Calculated properties

Compound, Symmetry, System, Method, Result
tetragonal Hf2NbAg, "P4/mmm, #123", -, DFT (r2SCAN), resistivity–mean free path product in the basal plane 8.113 10⁻¹⁶ Ω m²; c-axis resistivity–mean free path product 13.50 10⁻¹⁶ Ω m²
CaY2AlO, P4/mmm, -, DFT-PBEsol, resistivity–mean free path product in the basal plane 19.80 10⁻¹⁶ Ω m²; c-axis resistivity–mean free path product 33.94 10⁻¹⁶ Ω m²; Poisson's ratio (Voigt–Reuss–Hill average) 0.209; polycrystalline longitudinal sound velocity 6.104 km/s; transverse elastic wave velocity in the polycrystal 3.704 km/s; Debye temperature Θ_D from the average sound velocity 443.9 K
hexagonal HfNiP, "P-6m2, #187", -, DFT (r2SCAN), resistivity–mean free path product in the basal plane 12.14 10⁻¹⁶ Ω m²; c-axis resistivity–mean free path product 9.734 10⁻¹⁶ Ω m²
NbRu2, P-6m2, -, DFT-PBEsol, resistivity–mean free path product in the basal plane 5.872 10⁻¹⁶ Ω m²; c-axis resistivity–mean free path product 14.06 10⁻¹⁶ Ω m²; Poisson's ratio (Voigt–Reuss–Hill average) 0.378; polycrystalline longitudinal sound velocity 5.697 km/s; transverse elastic wave velocity in the polycrystal 2.522 km/s; Debye temperature Θ_D from the average sound velocity 346.2 K
hexagonal MoP, "P-6m2, #187", biaxially strained by +1.5% in the (0001) plane, DFT (r2SCAN), "resistivity–mean free path product in the basal plane 12.99 10⁻¹⁶ Ω m²; c-axis resistivity–mean free path product 9.330 10⁻¹⁶ Ω m²; strain energy 7.934 meV per atom; average in-plane normal stress (+ tensile, − compressive) 5.683 GPa"
tetragonal MgAuZn2, "I4/mmm, #139", -, DFT (r2SCAN), resistivity–mean free path product in the basal plane 12.04 10⁻¹⁶ Ω m²; c-axis resistivity–mean free path product 17.34 10⁻¹⁶ Ω m²
Ag, -, uniaxial strain ε = +0.8% along [111], v2-sregTM, resistivity–mean free path product in the basal plane 8.559 10⁻¹⁶ Ω m²; c-axis resistivity–mean free path product 8.634 10⁻¹⁶ Ω m²
rhombohedral Nb2CSb, "R-3m, #166", -, DFT (r2SCAN), resistivity–mean free path product in the basal plane 9.157 10⁻¹⁶ Ω m²; c-axis resistivity–mean free path product 13.68 10⁻¹⁶ Ω m²
tetragonal AgGa3, "P4/mmm, #123", -, DFT-PBEsol, resistivity–mean free path product in the basal plane 6.568 10⁻¹⁶ Ω m²; c-axis resistivity–mean free path product 11.24 10⁻¹⁶ Ω m²; Poisson's ratio (Voigt–Reuss–Hill average) 0.425; polycrystalline longitudinal sound velocity 3.363 km/s; transverse elastic wave velocity in the polycrystal 1.216 km/s; Debye temperature Θ_D from the average sound velocity 159.6 K
Sr2CdCu, R3m, -, DFT (r2SCAN), resistivity–mean free path product in the basal plane 16.02 10⁻¹⁶ Ω m²; c-axis resistivity–mean free path product 18.09 10⁻¹⁶ Ω m²
body-centered tetragonal In, -, uniaxial strain ε = +2% along [001], PBEsol+D3(BJ), resistivity–mean free path product in the basal plane 7.326 10⁻¹⁶ Ω m²; c-axis resistivity–mean free path product 6.570 10⁻¹⁶ Ω m²
rhombohedral BaIrNiAu, "R3m, #160", fixed BaIrNiCu cell, DFT-PBEsol, resistivity–mean free path product in the basal plane 17.02 10⁻¹⁶ Ω m²; c-axis resistivity–mean free path product 65.16 10⁻¹⁶ Ω m²
tetragonal ZrAgGa2, "P4/mmm, #123", -, DFT (r2SCAN), resistivity–mean free path product in the basal plane 18.61 10⁻¹⁶ Ω m²; c-axis resistivity–mean free path product 10.35 10⁻¹⁶ Ω m²
Ag3Te2, P-3m1, -, DFT-PBEsol, resistivity–mean free path product in the basal plane 18.59 10⁻¹⁶ Ω m²; c-axis resistivity–mean free path product 28.18 10⁻¹⁶ Ω m²; Poisson's ratio (Voigt–Reuss–Hill average) 0.409; polycrystalline longitudinal sound velocity 3.217 km/s; transverse elastic wave velocity in the polycrystal 1.262 km/s; Debye temperature Θ_D from the average sound velocity 148.8 K
B2 RuAl, Pm-3m, -3% uniaxial strain along [111], DFT (r2SCAN), resistivity–mean free path product in the basal plane 5.584 10⁻¹⁶ Ω m²; c-axis resistivity–mean free path product 5.529 10⁻¹⁶ Ω m²; strain energy 14.15 meV per atom; uniaxial stress (tension positive) -11.93 GPa
trigonal Ba2Rh, "P-3m1, #164", fixed Ba2Au cell, DFT (r2SCAN), resistivity–mean free path product in the basal plane 30.79 10⁻¹⁶ Ω m²; c-axis resistivity–mean free path product 27.83 10⁻¹⁶ Ω m²
hexagonal Pt2AsTe, "P-6m2, #187", -, DFT-PBEsol, resistivity–mean free path product in the basal plane 10.31 10⁻¹⁶ Ω m²; c-axis resistivity–mean free path product 7.883 10⁻¹⁶ Ω m²
ZrCuAg, P4/nmm, -, DFT-PBEsol, resistivity–mean free path product in the basal plane 13.79 10⁻¹⁶ Ω m²; c-axis resistivity–mean free path product 16.94 10⁻¹⁶ Ω m²; Poisson's ratio (Voigt–Reuss–Hill average) 0.331; polycrystalline longitudinal sound velocity 4.634 km/s; transverse elastic wave velocity in the polycrystal 2.327 km/s; Debye temperature Θ_D from the average sound velocity 303.3 K
tetragonal MgZnGa, "I4mm, #107", -, DFT (r2SCAN), resistivity–mean free path product in the basal plane 7.026 10⁻¹⁶ Ω m²; c-axis resistivity–mean free path product 9.032 10⁻¹⁶ Ω m²
MoAg2, R-3m, -, DFT (r2SCAN), resistivity–mean free path product in the basal plane 6.104 10⁻¹⁶ Ω m²; c-axis resistivity–mean free path product 10.09 10⁻¹⁶ Ω m²
tetragonal RuIrCu, "P4/nmm, #129", -, DFT-PBEsol, resistivity–mean free path product in the basal plane 5.745 10⁻¹⁶ Ω m²; c-axis resistivity–mean free path product 12.02 10⁻¹⁶ Ω m²; Poisson's ratio (Voigt–Reuss–Hill average) 0.268; polycrystalline longitudinal sound velocity 5.572 km/s; transverse elastic wave velocity in the polycrystal 3.139 km/s; Debye temperature Θ_D from the average sound velocity 442.1 K
tetragonal CuO, "P42/mmc, #131", -, DFT (r2SCAN), resistivity–mean free path product in the basal plane 16.16 10⁻¹⁶ Ω m²; c-axis resistivity–mean free path product 8.053 10⁻¹⁶ Ω m²
TiIrAl3, P3m1, -, DFT-PBEsol, resistivity–mean free path product in the basal plane 19.70 10⁻¹⁶ Ω m²; c-axis resistivity–mean free path product 12.23 10⁻¹⁶ Ω m²; Poisson's ratio (Voigt–Reuss–Hill average) 0.295; polycrystalline longitudinal sound velocity 5.918 km/s; transverse elastic wave velocity in the polycrystal 3.191 km/s; Debye temperature Θ_D from the average sound velocity 414.8 K
tetragonal CaZrGa, "P4/nmm, #129", -, DFT-PBEsol, resistivity–mean free path product in the basal plane 13.17 10⁻¹⁶ Ω m²; c-axis resistivity–mean free path product 76.52 10⁻¹⁶ Ω m²; Poisson's ratio (Voigt–Reuss–Hill average) 0.298; polycrystalline longitudinal sound velocity 4.292 km/s; transverse elastic wave velocity in the polycrystal 2.302 km/s; Debye temperature Θ_D from the average sound velocity 262.7 K